Simulation summary

According to DFT-PBEsol, Co8MoNb2Ta (No. 156) has a density of states within about 0.4 eV of the Fermi level of 1.490 states/eV per atom, a spin polarisation near the Fermi level of -4.60 %, a shear modulus (Hill average) of 110.8 GPa, a Young's modulus (Hill average) of 290.7 GPa, an elastic constant C11 of 427.0 GPa and an elastic constant C12 of 154.6 GPa. At the PET-OMat-S+D3(BJ) (machine-learned potential) level, Bi5S4SbTe5 (No. 156) (remark: without LO-TO splitting) shows a highest zone-center phonon frequency of 222 cm⁻¹. At the mTASK level, wolframite-type MoNiO4 (under 5 GPa) shows a net magnetic moment of 0.33 μB per atom. At the rSCAN level, SiTi5 (No. 155) shows a density of states within about 0.2 eV of the Fermi level of 0.820 states/eV per atom. According to HSE12s+SOC, 211 MAX phase AlCTa2 (under 15 GPa) has a computed band gap of 0.00 eV. Experimentally, AlCTa2 (211 MAX phase, P63/mmc) at ambient pressure has a band gap of 0 eV (a metal, no gap). According to PET-MAD-S 1.6+D3(BJ) (machine-learned potential), C2Cl4N3P (No. 63) (under 1 GPa) has a volume of 18.0 Å³ per atom. At the optB88-vdW level, Au6La2Si (No. 164) shows a volume of 21.5 Å³ per atom. At the DFT-HSE06 level, Al4InP2Sb3 (No. 44) (uniaxially strained by +1.5% along [001]) shows a computed smallest direct gap of 1.393 eV, an energy relative to the unstrained cell of 1.252 meV/atom and a uniaxial stress, positive in tension of 1.023 GPa. According to PBEsol+DMFT, Al2MnPt4V (No. 99) (strained +1.5% in shear between [100] and [001]) has a largest lasting moment of a d shell in the paramagnet of 3.608 μB and a largest instantaneous moment of a d shell of 3.747 μB. According to PET-OMat-S (machine-learned potential), TlSiP (R3m) has a shear modulus (Hill average) of 29.35 GPa, a Young's modulus (Hill average) of 74.65 GPa, an elastic constant C11 of 90.84 GPa, an elastic constant C12 of 36.39 GPa, an elastic constant C13 of 30.21 GPa and an elastic constant C33 of 117.1 GPa. At the DFT (LDA) level, CdKLiSe2 (No. 12) shows a formation energy of -1.00 eV per atom. At the vdW-DF-C09 level, AuIn3Sb2Te2 (No. 115) shows a formation energy of -0.03 eV per atom.